First-principles data

| Formula | Space group | System | Method | Mean atomic volume [Å^3/atom] |
|---|---|---|---|---|
| Co3AuO6 | P21/c | - | r2SCAN+U | 10 |
| NiSi$_2$O$_5$ | C2/c, monoclinic | - | r2SCAN+U | 11 |
| BaYbInF$_7$ | P2/c, monoclinic | - | r2SCAN meta-GGA | 15 |
| CuMgCdInSe$_4$ | Pc, monoclinic | - | r2SCAN+rVV10 | 26 |
| Na$_2$BaSiO$_4$ | I$\bar{4}$2m, tetragonal | - | r2SCAN meta-GGA | 14 |
| Ba$_4$CuN$_3$ | C2/m, monoclinic | - | r2SCAN meta-GGA | 26 |
| CaLaCoRuO$_6$ | P2$_1$, monoclinic | - | r2SCAN+U | 12 |
| BaHfO$_2$(O$_2$) | P4$_2$/mmc, tetragonal | - | r2SCAN+U | 13 |
| MnScTiO$_5$ | P2$_1$2$_1$2$_1$, orthorhombic | - | r2SCAN+U | 11 |
| Ni$_2$Fe$_{10}$O$_{15}$(SeO$_3$)$_2$ | R$\bar{3}$c, rhombohedral | - | r2SCAN+U+rVV10 | 10 |
| AlHf$_2$O$_3$ | P2$_1$/m, monoclinic | - | r2SCAN meta-GGA | 13 |
| CrWO4 | I41md | - | r2SCAN+U | 11 |
| Ta$_5$B$_3$ | Cmcm, orthorhombic | - | r2SCAN meta-GGA | 13 |
| Cu$_3$AsP | Cmcm, orthorhombic | - | r2SCAN+rVV10 | 16 |
| Ag$_2$BiGeO$_5$ | P$\bar{3}$, trigonal | - | r2SCAN+rVV10 | 14 |
| HfHO | P-4m2 | - | r2SCAN+rVV10 | 10 |
| Co$_2$Au$_2$Se$_5$ | Pm, monoclinic | - | r2SCAN+rVV10 | 19 |
| InHfSbS$_5$ | C2/m, monoclinic | - | r2SCAN+rVV10 | 24 |
| Li$_2$BiO$_2$(IO$_3$) | Pnnm, orthorhombic | - | r2SCAN+rVV10 | 14 |
| Au$_2$P$_7$ | C2/m, monoclinic | ISPIN = 1 | r2SCAN+rVV10 | 20 |
| Zn$_2$Sc$_2$O$_5$ | Cc, monoclinic | - | r2SCAN meta-GGA | 12 |
| calcium selenate | Cmce, orthorhombic | - | r2SCAN meta-GGA | 14 |
| IrTaNbO$_7$ | Pna2$_1$, orthorhombic | - | r2SCAN+rVV10 | 12 |
| ZrMnFe | Amm2, orthorhombic | - | r2SCAN meta-GGA | 16 |